triclinic Ca3Co2O12Te2 (P1) was studied in r²SCAN+U, where its number of electrons in occupied 2p states per O atom equals 5.1 and its DOS-weighted average of E − E_VBM over occupied O 2p states equals -2.20 eV.
Within HSE06, tetragonal Ca2FeLiN2 (P42/mnm) is found to have a computed direct band gap of 1.96 eV.
orthorhombic RuScTi2 (Immm) was studied in r2SCAN, where its elastic tensor component C11 equals 259 GPa, its elastic tensor component C12 equals 66.7 GPa, its elastic tensor component C13 equals 82.7 GPa, its elastic tensor component C22 equals 213 GPa, its elastic tensor component C23 equals 67.7 GPa and its elastic tensor component C33 equals 234 GPa.
tetragonal FePPdSr (P4/nmm) was studied in r2SCAN, where its mean Fe spin magnetic moment including the spin polarization it induces equals 2.59 μB.
hexagonal HfTiZr (P63/mmc) was studied in r2SCAN, where its volume equals 20.9 Å³ per atom.
NbPt6Zn (P4/mmm) was studied in r2SCAN, where its heat of formation equals -0.61 eV per atom.
tetragonal IrMgSn4 (I4/mcm) was studied in r2SCAN, where its NN Ir–Sn separation equals 2.87 angstrom and its NN Mg–Ir separation equals 2.93 angstrom.
tetragonal HfNbRu2 (P4/mmm) was studied in r2SCAN, where its mean Hf Bader volume equals 12.6 Å3, its mean Nb Bader volume equals 13.6 Å3 and its mean Ru Bader volume equals 19.4 Å3.